theta-Al2O3 [C2/m], (001) surface, 16.5 Å film; MACE-MPA-0 (machine-learned potential); surface energy: 1.35 J/m2 [measured: Al2O3 (phase not stated): mean surface energy = 0.905 J/m² (polycrystal)]